According to HSE06 ΔSCF, an O atom (bonded to 2 Si at 1.60 to 1.76 Å with an angle of 116°; 2.9 Å from the defect's centre; 0.4 Å into the amorphous SiO2 from the interface at the C face (000-1) of 4H-SiC) at a Si vacancy (charge -1; spin moment 1 μB; 1.4 Å into the 4H-SiC from the interface at the C face (000-1) of 4H-SiC) in a stack of SiO2 on the polar faces of 4H-SiC (remark: atoms' shifts narrowly missed their lab check; one small model of the interface; the mean of any spin-split line; atoms move off their sites) has a ΔBE(O 1s) vs. the interior mean of defect-free amorphous SiO2 of -2.28 eV. At the r2SCAN on r2SCAN+rVV10 geometries level, a surface Rh atom (bonded to 9 Rh, and to Cl of the adsorbate; level with the adsorbate-free surface's top heavy atom; one of 4 alike) beside intact adsorbed WCl5 on clean (111) surface of rhodium (surface coverage 1.01 nm⁻²) (remark: includes a rearrangement of the slab; may be in another magnetic state; at best metastable, as a reacted form is lower) shows an initial-state Bader charge of Rh (no core hole) of 0.04 e, a final-state Bader charge of Rh, including the core-hole charge of -0.07 e and a spread of initial-state Rh 3d5/2 binding-energy shifts over like sites (maximum minus minimum) of 0.06 eV. At the optB88-vdW on rev-vdW-DF2 geometries level, an ordered monolayer of the thiol C11H25NS (R-SH → RS* + H*, R = 11-aminoundecyl, H* on a surface anion) on clean rutile SnO2(110) slab (grafting density 3.11 molecules/nm², 2 per simulation cell) (remark: this kind of calculation missed its lab check; sensitive to the slab's thickness; such changes were mostly too negative) shows a WF shift vs. uncoated substrate (flat-band vacuum-level step) of -1.22 eV. According to r2SCAN, cubic ZnS (F-43m) with Br on 6.25% of the S sites (1.6×10²¹ cm⁻³) (periodic array of neutral dopants, at the undoped r2SCAN lattice) (remark: not checked against measurements) has a SOC-induced change in E_F − E_CBM (undoped host, rigid-band approximation, same electron concentration) of 0.000 eV. According to HSE06 on r2SCAN geometries, heavily vanadium-doped β-Ga2O3 (C2/m) with dopants occupying 8.33% of the gallium sites (3.2×10²¹ atoms/cm³) (neutral dopant in a periodic supercell, site coordinated by 6 O, undoped r2SCAN lattice parameters, without SOC) (remark: not checked against measurements; one dopant per cell can't show mixed charge states) has a ratio of free-carrier concentration in the host bands to dopant concentration of 0.00. At the r2SCAN level, an O atom (bonded to 3 Ga; 3.27 Å from the defect) at an O vacancy holding one H (charge -1; as H on metal; the missing O was bonded to 3 Ga; nearest metals Ga at 1.9 Å, Ga at 2.0 Å, Ga at 2.5 Å, Ga at 2.9 Å and Zn at 3.0 Å) in amorphous Ga-Zn oxide (Ga:Zn = 5:1) (remark: not checked against measurements; a learned potential made the glass; metals trap two of the electrons; includes a lasting rearrangement of the glass; without the cell's charged background, about 0.2 eV higher per unit of positive charge; with the core hole its sign may differ) shows a ΔE_B(O 1s, initial state) with respect to the pristine-film O average of -0.12 eV and a change in the atom's initial-state O 1s binding energy on introducing the defect of 0.23 eV. At the r2SCAN on HSE06 geometries level, a Ti atom occupying a Si lattice site next to a N interstitial defect in 4H-SiC (4H polytype, charge 0, spin 1/2, on the quasi-cubic site of Si, about Cs symmetry, nucleus: Ti with 1 N at 1.92 Å and 4 C at 2.01 to 2.06 Å, part of the defect, 1.92 Å from the atom with the most spin) (remark: transition-metal guests' couplings missed their lab check; in a test radical the isotropic part was over 25% off the all-electron value) shows an isotropic hyperfine parameter a for ⁴⁷Ti of 4.08 MHz and a dipolar hyperfine constant T for ⁴⁷Ti (A∥ = a_iso + 2T) of 0.62 MHz. According to PBEsol, the band of the O-H stretch of hydrogen-bonded OH bonded to two Hf (the lower in wavenumber of 2 such; one mode per cell) at the reacting site after the step O-HfCl3* + H2O → O-HfCl2(OH)* + HCl (earlier: HfCl4 binds at O-H and loses Cl as HCl) on amorphous HfO2 surface carrying 6.7 × 10¹⁴ OH/cm² (lateral cell size 1.2 nm²) (remark: such values missed their lab check in r2SCAN+rVV10; one small patch, and a learned potential made the glass; the product may have lower forms) has a harmonic frequency ω of 2286 1/cm. At the r2SCAN with half a core hole level, an O atom (neighbours In at 2.03 Å (which has 5 O), In at 2.15 Å (5 O), In at 2.28 Å (6 O)) in amorphous InGaZnO4 (cooled at 270 K/ps) (defect-free, quenched sample 8, 1 eV broadening, energy scale calibrated to ZnO's measured peak) (remark: not checked against measurements; a learned potential made the glass) shows an O K-edge absorption cross section at the 1st of 3 peaks of 1.16 Mb, an O K-edge absorption cross section at the 2nd of 3 peaks of 0.89 Mb and a σ_peak (O K-edge XAS, peak 3 of 3) of 0.57 Mb. According to r2SCAN, dissolved Ga in ZrB2 [P6/mmm] (rich limits set by the pure elements or spontaneous vacancies, ignoring other compounds) (remark: not checked against measurements; may not be converged with the cell's size; this route is in doubt) has an activation energy for interstitial diffusion at equilibrium under Zr-rich conditions, referenced to the most stable site of 11.38 eV and an activation energy for interstitial diffusion at equilibrium under B-rich conditions, referenced to the most stable site of 10.49 eV. According to PBEsol on HSE06 geometries, a vanadium atom occupying a Hf lattice site in HfSiO4 [I41/amd] (charge -2, spin 3/2, about C2v symmetry, nucleus: Si with 4 O at 1.61 to 1.63 Å, 2.73 Å from the atom with the most spin) (remark: the isotropic part lacks core polarization) has an isotropic hyperfine constant a(²⁹Si) of -1.77 MHz and an axial component b of the ²⁹Si hyperfine tensor (A∥ = a + 2b) of -0.70 MHz. At the transition-state theory on r2SCAN+rVV10 level, the reaction Si-CH3 + CH3OH → Si-OCH3 + CH4 of one molecule with one Si-CH3 bond in OSG (SiCOH) with one methyl group per Si atom (modeled as Si22C22O33H66) (scissile bond of 1.84 Å chosen to give a low-energy transition structure, attacked Si center bearing 3 O and 1 C, departing C bearing 3 H and 1 Si, angled 111°, 111° and 112° from that bond) (remark: not checked against measurements; the glass is a bond-switching model; no tunnelling or back reaction) shows a log10 of the pre-exponential factor in s⁻¹ at 900 °C, including the zero-point contribution of 12.3. At the PBEsol on HSE06 geometries level, Fe on Ga's site next to Zn on Ga's site in β-Ga2O3 [C2/m] (charge -1, spin 5/2, on the Ga site with 4 O at a mean 1.84 Å and the Ga site with 6 O at a mean 2.00 Å, about C1 symmetry, nucleus: Zn with 4 O at 1.92 to 1.96 Å, part of the defect, 3.27 Å from the atom with the most spin) (remark: the isotropic part lacks core polarization) shows an isotropic hyperfine coupling constant of ⁶⁷Zn of 1.81 MHz and a Zn-67 anisotropic HFCC A_dip (A∥ = A_iso + 2A_dip) of 0.42 MHz. At the PBEsol on rescaled r2SCAN geometries level, a freestanding 0.78 nm (10-10) film of Cu2Al3 [P-3m1] (7 atomic layers, Al-terminated on both sides, T = 300 K, transport along [1-210]) (remark: not checked against measurements) shows a width-normalized ballistic conductance at ΔE_F = -0.2 eV of 7.90 G₀/nm, a width-normalized ballistic conductance at ΔE_F = -0.1 eV of 8.21 G₀/nm, a width-normalized ballistic conductance at ΔE_F = +0.1 eV of 9.45 G₀/nm and a width-normalized ballistic conductance at ΔE_F = +0.2 eV of 8.21 G₀/nm. According to rev-vdW-DF2//r2SCAN+rVV10, CH4 adsorbate on hydroxylated α-phase Al2O3(0001) with surface densities of 5.1 nm⁻² terminal OH and 5.1 nm⁻² bridging OH (molecular adsorbate, areal density 0.73 nm⁻²) (remark: not checked against measurements) has a ΔE_ads (negative means binding) of -0.14 eV. According to HSE06, a Cd atom occupying a Ga lattice site next to a Sn atom occupying a Ga lattice site in hexagonal GaN (global-minimum configuration found for each charge state) (remark: a charge isn't stable at this strain; not checked against measurements) has a change in defect formation energy at -2% biaxial strain in the (001) plane for charge state +1, with the Fermi level at the VBM of 774 meV.